{"formula": "an intermediate of the gas-phase reaction SiCl3(CH2CH2CH3) + Si(NH2)4 → SiCl2(NH2)(CH2CH2CH3) + SiCl(NH2)3", "case": "singlet, whose only reacting bonds are the old Si-N and the new Si-N, off the path; second reactant: a molecular model of an amino group; surface modeled: silicon nitride", "xc": "ωB97X-D3(BJ)", "Si-Cl distance (bond that the reaction breaks) [Å]": 3.89, "Si-Cl Mayer bond order (bond that the reaction breaks)": 0.00, "Si-N distance (bond that the reaction breaks) [Å]": 1.84, "Si-N Mayer bond order (bond that the reaction breaks)": 0.81, "Si-N distance (bond that the reaction forms) [Å]": 1.78, "Si-N Mayer bond order (bond that the reaction forms)": 1.00}
{"formula": "gaseous SiCl2(CO)", "xc": "PBE0-D3(BJ)", "Si-Cl distance (centre to ligand) [Å]": 2.100, "Si-C distance (centre to ligand) [Å]": 2.087, "intrinsic atomic orbital charge on the central Si [e]": 0.53, "Bader charge on the central Si [e]": 1.64}
{"formula": "the gas-phase ligand exchange SiHCl3 + SiH2Cl2 → SiCl4 + SiH3Cl", "xc": "ωB97X-D3(BJ)", "Si-Cl distance (new bond in the first product) [Å]": 2.02, "Si-Cl Mayer bond order (new bond in the first product)": 1.25, "Hirshfeld charge on the Si in the first product [e]": 0.34, "Si-H distance (new bond in the second product) [Å]": 1.48, "Si-H Mayer bond order (new bond in the second product)": 0.95, "Hirshfeld charge on the Si in the second product [e]": 0.34}
{"formula": "pre-reaction complex of the gas-phase ligand exchange SiH₂Cl₂ + AlH₃ → SiH₃Cl + AlH₂Cl", "case": "spin singlet", "xc": "ωB97X-D3(BJ)", "Si-Cl distance (bond that the reaction breaks) [Å]": 2.10, "Si-Cl Mayer bond order (bond that the reaction breaks)": 0.96, "Al-H distance (bond that the reaction breaks) [Å]": 1.61, "Al-H Mayer bond order (bond that the reaction breaks)": 0.84, "Si-H distance (bond that the reaction forms) [Å]": 2.50, "Si-H Mayer bond order (bond that the reaction forms)": 0.11}
{"formula": "gaseous SiCl(OMe)2⁺", "case": "singlet, cation of: chlorodimethoxosilicon", "xc": "ωB97X-D3(BJ)", "Si-Cl distance [Å]": 1.953, "Si-O distance (center to ligand) [Å]": 1.558, "smallest Cl-Si-O angle [degrees]": 118, "largest Cl-Si-O angle [degrees]": 122, "O-Si-O angle [degrees]": 121}
{"formula": "TS of the ligand exchange InCl₃(g) + SiH₂Cl₂(g) → InHCl₂(g) + SiHCl₃(g)", "case": "along the singlet reaction coordinate", "xc": "ωB97X-D3(BJ)", "Si-Cl distance (forming bond) [Å]": 2.37, "Si-Cl Mayer bond order (forming bond)": 0.65}
{"formula": "first transition state in the aqueous cleavage of the Si-Cl bond of SiCl3-Cl by F⁻", "case": "3 further explicit waters, etchant at 1 mol/L, associative path; at this point: Si-F forms", "xc": "B3LYP-D4/C-PCM", "Si-Cl distance (bond to the leaving group) [Å]": 2.088, "magnitude of the imaginary frequency [cm-1]": 103, "Si-F distance (forming bond) [Å]": 2.589, "angle between the forming bond and the bond to the leaving group [degrees]": 180}
{"formula": "the gas-phase reaction SiCl3(CH2CH2CH3) + Si(OH)(OSiH3)3 → SiCl2(OH)(CH2CH2CH3) + SiCl(OSiH3)3", "case": "second reactant: a molecular model of a lone silanol; surface modeled: silica", "xc": "ωB97X-D3(BJ)", "Si-Cl distance (reacting bond in the first reactant) [Å]": 2.04, "Si-Cl Mayer bond order (reacting bond in the first reactant)": 1.20, "Hirshfeld charge on the Si in the first reactant [e]": 0.36, "Si-O distance (reacting bond in the second reactant) [Å]": 1.63, "Si-O Mayer bond order (reacting bond in the second reactant)": 1.34, "Hirshfeld charge on the Si at the reaction site in the second reactant [e]": 0.61}
{"formula": "TS of the ligand exchange MoOCl₄(g) + Si₂H₆(g) → MoH(O)Cl₃(g) + SiH₃SiH₂Cl(g)", "case": "along the singlet reaction coordinate", "xc": "ωB97X-D3(BJ)", "Si-Cl distance (forming bond) [Å]": 2.52, "Si-Cl Mayer bond order (forming bond)": 0.42}
{"formula": "TS of the ligand exchange SiHCl₃(g) + AlH(CH₃)₂(g) → SiH₂Cl₂(g) + Al(CH₃)₂Cl(g)", "case": "along the singlet reaction coordinate", "xc": "ωB97X-D3(BJ)", "Si-Cl distance (breaking bond) [Å]": 2.39, "Si-Cl Mayer bond order (breaking bond)": 0.60, "Al-H distance (breaking bond) [Å]": 1.73, "Al-H Mayer bond order (breaking bond)": 0.35, "Si-H distance (forming bond) [Å]": 1.60, "Si-H Mayer bond order (forming bond)": 0.58}
{"formula": "transition state for SiCl(CH₃)₃ + cyclo[OSiH₂OSiH₂OSiH₂] → Si(CH₃)₃(OSiH₂OSiH₂OSiH₂Cl) in the gas phase", "case": "singlet path; second reactant: a molecular model of a siloxane ring of three Si; surface modeled: silica", "xc": "ωB97X-D3(BJ)", "Si-Cl distance (breaking bond) [Å]": 2.41, "Si-Cl Mayer bond order (breaking bond)": 0.62, "Si-O distance (breaking bond) [Å]": 1.73, "Si-O Mayer bond order (breaking bond)": 0.80, "Si-O distance (forming bond) [Å]": 2.00, "Si-O Mayer bond order (forming bond)": 0.47}
{"formula": "gas-phase oxidative addition Ru(cymene) + SiH2Cl2 → Ru(SiH2Cl)(cymene)Cl", "case": "cymene: p-cymene", "xc": "ωB97X-D3(BJ)", "Si-Cl distance (broken bond, in the product) [Å]": 3.08, "Si-Cl Mayer bond order (broken bond, in the product)": 0.05, "Ru-Si distance (new bond in the product) [Å]": 2.35, "Ru-Si Mayer bond order (new bond in the product)": 0.90, "Ru-Cl distance (new bond in the product) [Å]": 2.28, "Ru-Cl Mayer bond order (new bond in the product)": 0.91}